Computed values

single Ti atom inserted into an amorphous SiCN:H network with 21 at.% H, total cell charge 0, mean over cells of the lowest-energy site | r²SCAN (remark: not checked against measurements; the glass is a bond-switching model; the guest binds to a flaw of the glass in some cells) | insertion energy relative to bulk Ti: -2.52 eV | solution energy relative to a free Ti atom: -7.16 eV
Ti2CN in I41/amd, interstitial Ge, an ordered alloy | optB86b-vdW on r2SCAN geometries (remark: not checked against measurements; it pushes an atom of N off its site) | heat of solution of Ge from bulk germanium: 8.57 eV
AlCo in Pm-3m, P bound to the Al vacancy, 8 Co and 6 Al around P, counting Al vacancy formation relative to pure Al, P supplied by PH3 with loss of H2 | r²SCAN (remark: not checked against measurements; run without spin, though r2SCAN would give the crystal moments) | solution energy without ZPE correction: 1.12 eV | zero-point-corrected energy of solution ΔE_sol: 0.93 eV
Ta in P42/mnm, interstitial H atom, energetically preferred site, H with 4 neighboring Ta, referenced to H2 gas | r²SCAN | solution energy without ZPE correction: -0.64 eV | zero-point-corrected energy of solution ΔE_sol: -0.55 eV
NTi2 in P42/mnm, In on the N site | RPBE on r2SCAN geometries (remark: not checked against measurements) | solution energy of In relative to bulk In and N2: 9.39 eV
Nb in Im-3m, Cd on Nb's site | optB86b-vdW on r2SCAN geometries (remark: not checked against measurements) | heat of solution of Cd from bulk cadmium: 0.36 eV
IrO2 in P42/mnm, C trapped at a vacancy of Ir, C next to 3 O, including the vacancy's formation, C taken from diamond, removed Ir referred to the pure element | r²SCAN (remark: not checked against measurements) | solution energy without ZPE correction: 2.45 eV
B2Ta in P6/mmm, O bound to the Ta vacancy, O uptake from H2O with H2 evolution, at a site bordered by 2 B, counting the cost of creating the vacancy by moving one Ta to its elemental phase | PBEsol on rescaled r2SCAN geometries (remark: not checked against measurements; the real crystal is probably full of vacancies, unlike this ideal one) | solution energy without ZPE correction: 3.77 eV | ZPE-corrected solution energy (ZPE from r2SCAN): 3.59 eV
extra platinum atom in fluorosilicate glass (SiOF) with F content of 7%, +1 charge state, Fermi level at the middle of the gap, averaged over supercells using the most stable site in each | HSE06 on r2SCAN geometries (remark: not checked against measurements; the glass is a bond-switching model) | solution energy relative to a free Pt atom: -0.80 eV
NbSi2 in P6222, Fe on the Si site | r²SCAN (remark: not checked against measurements) | dissolution energy of Fe with elemental bulk Fe and Si as reference states: 1.48 eV
Al3Ru2 in I4/mmm, Li on the Ru site, chemical potentials bounded by the elemental phases or spontaneous vacancy formation, competing compounds not considered | optB86b-vdW on r2SCAN geometries (remark: not checked against measurements) | Li impurity formation energy in the Ru-rich limit, referenced to bulk Li: 1.41 eV | Li impurity formation energy in the Al-rich limit, referenced to bulk Li: -0.27 eV
NV2 in P-31m, Mn on the N site, energetically preferred site among the inequivalent ones | RPBE on r2SCAN geometries (remark: not checked against measurements) | solution energy of Mn relative to bulk Mn and N2: 5.08 eV